r²SCAN+rVV10 run on freestanding HfO₂ membrane with (001) faces and 4 cation layers, derived from the polar oIII polymorph (Pca2_1), polar axis c, in-plane lattice relaxed, with areas as cut, bare, faces named by its polarization as cut (remark: this method missed its lab check; the film left that phase as it relaxed, and what it became depends on the search) finished: Δd_1,2/d_bulk (cation layers counted from the positive-polarization face) = -1.2 %, Δd_2,3/d_bulk (cation layers counted from the positive-polarization face) = 12.7 %, Δd_3,4/d_bulk (cation layers counted from the positive-polarization face) = -1.2 %